Simulation summary

Hf₄Co₂Cd₅ [P2/m], Cl interstitial (Clᵢ); r²SCAN (remark: with the framework broken); binding energy Eb of one inserted Cl atom: 0.43 eV